First-principles data

DFT-r2SCAN run on Sb6O7(SO4)2 (Ccc2), (010) surface, ending in O over Sb finished: surface energy = 0.36 J/m²
DFT-r2SCAN run on hexagonal SrHg3(10-10) surface (P6_3/mmc), terminated by 2 Hg over Hg finished: surface energy = 0.49 J/m²
DFT-r2SCAN run on orthorhombic SrMg4Au(001) surface (Pmma), terminated by Sr over 2 Mg finished: surface energy = 0.67 J/m²
DFT-r2SCAN run on tetragonal CrTa2O6(110) surface (P4_2/mnm), terminated by 3 O over Cr2Ta4O6 finished: surface energy = 0.94 J/m²
r2SCAN+rVV10 run on monoclinic Cs3AlTe3(010) surface (P2_1/c), terminated by Cs over Te finished: surface energy = 0.23 J/m²
DFT-r2SCAN run on rhombohedral Sr3GeN3(01-12) surface (R-3), terminated by Sr over N finished: surface energy = 0.75 J/m²
r2SCAN+rVV10 run on orthorhombic ordered SbTe0.5Se2.5(100) surface (Cmcm), terminated by Sb2TeSe5 over Sb2TeSe5 finished: surface energy = 0.21 J/m²
r2SCAN+U run on VSiF6 (R-3), (10-14) surface, ending in F over F and VSiF2 finished: surface energy = 0.97 J/m²
DFT-r2SCAN run on Li5TaO5 (C2/m), (110) surface, ending in half a plane of O over Li finished: surface energy = 0.87 J/m²
r2SCAN+rVV10 run on triclinic EuGeS3(001) surface (P-1), terminated by 3 S over Eu finished: surface energy = 0.38 J/m²
DFT-r2SCAN run on Ba(NO3)Cl (Pnma), (101) surface, ending in Cl over Ba finished: surface energy = 0.38 J/m²
DFT-r2SCAN run on high-temperature monoclinic BiPO4(101) surface, terminated by O over O and BiP finished: surface energy = 0.53 J/m²
DFT-r2SCAN run on orthorhombic RhSn2(110) surface (Cmce), terminated by Sn over Rh finished: surface energy = 1.05 J/m²
r2SCAN+U run on monoclinic CaMnF5(11-2) surface (C2/c), terminated by F over F and F finished: surface energy = 0.39 J/m²
DFT-r2SCAN run on Sc3CuS (Cmcm), (130) surface, ending in ScCu over 2 Sc finished: surface energy = 1.05 J/m²
DFT-r2SCAN run on orthorhombic TmNiGa(100) surface (Pnma), terminated by Tm over Ga finished: surface energy = 1.60 J/m²
DFT-r2SCAN run on orthorhombic Cu3PSe4(100) surface (Pmn2_1), terminated by half a layer of Cu2Se2 over CuPSe2 finished: surface energy = 0.37 J/m²
DFT-r2SCAN run on tetragonal Ga2GeSe(110) surface (I-42d), terminated by Ga over GeSe finished: surface energy = 0.63 J/m²
DFT-r2SCAN run on CaMgSi2O6 (C2/c), (010) surface, ending in Mg over 2 O finished: surface energy = 1.13 J/m²
DFT-r2SCAN run on AlGeP (P3m1), (11-20) surface, ending in AlGeP over AlGeP finished: surface energy = 1.08 J/m²
DFT-r2SCAN run on orthorhombic Y2Co3Si5(010) surface (Ibam), terminated by Si over YCo finished: surface energy = 1.52 J/m²
r2SCAN+rVV10 run on monoclinic Ba2Sb3(010) surface (P2_1/c), terminated by Sb over Sb (out of BaSb), Ba (out of BaSb) and Sb finished: surface energy = 0.60 J/m²
DFT-r2SCAN run on T2-phase Ta5GeB2(001) surface, terminated by half a layer of Ge over 2 Ta finished: surface energy = 2.66 J/m²
DFT-r2SCAN run on orthorhombic YCoAl2(010) surface (Cmcm), terminated by Y over 2 Al finished: surface energy = 1.27 J/m²